Computed values

According to SevenNet-0 (machine-learned potential), orthorhombic Cr2Ru5Rh5 (space group Pmma) ((2,2) superlattice) (remark: doubtful: it relaxed to a cell whose proportions differ from the given one's by over 8%) has a K0 of 159 GPa.
According to r2SCAN, trigonal AlAg (space group P-3m1) ((4,4) superlattice) has a K0 of 98 GPa.
At the PET-OMat-S (machine-learned potential) level, CoPtNiSi3 (space group R3m) shows a K0 of 148 GPa.
According to MACE-MPA-0 (machine-learned potential), tetragonal La2FeRuAl6 (space group P4/mmm) ((1,1) superlattice) has a K0 of 89 GPa.
According to MACE-MPA-0 (machine-learned potential), monoclinic Ga4AsPSb2 (space group C2/m) ((1,1) superlattice) has a K0 of 54 GPa.
At the PBEsol level, wurtzite CdS (space group P63mc) shows a K0 of 62 GPa. In the lab, it shows a bulk modulus of 62 GPa (wurtzite, 298 K).
At the MACE-MPA-0 (machine-learned potential) level, cubic Ti2FeRh (space group Fm-3m) shows a K0 of 173 GPa.
At the MACE-MPA-0 (machine-learned potential) level, orthorhombic Zr2CuRh (space group Cmmm) ((1,1) superlattice) shows a K0 of 125 GPa.
At the r2SCAN level, L10 NiFe (space group P4/mmm) shows a K0 of 193 GPa.
According to PET-MAD-S 1.6 (machine-learned potential), monoclinic IrRhGe2 (space group P2_1/c) ((2,2) superlattice) has a K0 of 152 GPa.
At the MACE-MPA-0 (machine-learned potential) level, orthorhombic Co2Cu3Pd3 (space group Pmmm) ((1,1) superlattice) shows a K0 of 150 GPa.
At the PET-OMat-S (machine-learned potential) level, tetragonal LaAuCuGaSn (space group P4/nmm) ((1,1) superlattice) shows a K0 of 78 GPa.